First-principles data

Ti2Pt2AlP (R3m) | GGA-PBEsol | effective mass of electrons: 0.55 m0
AlB₃N₄ (Imm2, no. 44) | r2SCAN+rVV10 | mean atomic volume: 9.9 Å3/atom
fluorite CaF₂, uniaxially strained by +0.5% along [001] | GGA-PBE | strain-induced change in total energy: 0.051 meV atom⁻¹ | axial stress under uniaxial loading (tensile positive): 0.680 GPa
Ga₃Ge₂ (P4/mbm, no. 127) | LDA | D(E) averaged from about 0.2 eV below to about 0.2 eV above EF: 0.457 states/eV per atom
InGaO₃ (C2/m, no. 12) | GGA-PBEsol | calculated band gap: 1.39 eV [experimental value: band gap 3.3 eV (β-Ga2O3 type, approximate)]
InAl₂N₃ (Cmc2₁, no. 36), uniaxially strained by -1.5% along [001] | r²SCAN | effective mass of electrons: 0.26 m0
SiP, two-dimensional crystal, using the GeP cell parameters | GGA-PBEsol | average nearest-neighbour interatomic distance: 2.294 Å | vertical height h between the lowest and highest atoms: 4.593 Å | Si-site bond length averaged over the 4 nearest neighbours: 2.318 Å
Sn₄S₅Se₃ (P3m1, no. 156) | PBE+D3(BJ) (remark: doubtful: the gap is so narrow that the bands may be inverted) | effective mass of electrons: 0.33 m0
Ru₃Ni (Pmmm, no. 47), 7.5 GPa | GGA-PBEsol | d_max from Ru to its first coordination shell: 2.653 Å | relative change in volume ΔV/V0: -2.228 %
MoWS₄, two-dimensional crystal, εyy = +4.5%, other strain components zero, y in-plane and ⊥ shortest lattice vector | GGA-PBE | directional harmonic mean hole mass ⟨1/mh*⟩⁻¹: 1.857 m0 | strain-induced change in total energy: 22.50 meV atom⁻¹ | uniaxial stress (tension positive): 5.362 N/m
MgCuBiBr (P4/mmm, no. 123) | PBEsol+D3(BJ) | D(E) averaged from about 0.2 eV below to about 0.2 eV above EF: 0.552 states/eV per atom | Fermi velocity averaged over the Fermi surface: 4.788 10⁵ m/s
ScCd (Pm3̄m, no. 221), using the ScAg cell parameters | GGA-PBE | D(E) averaged from about 0.2 eV below to about 0.2 eV above EF: 1.045 states/eV per atom | Fermi velocity averaged over the Fermi surface: 3.287 10⁵ m/s | Hill shear modulus: 39.43 GPa | isotropic Young's modulus in the Voigt–Reuss–Hill (VRH) scheme: 104.5 GPa | C11: 119.0 GPa | C12: 89.70 GPa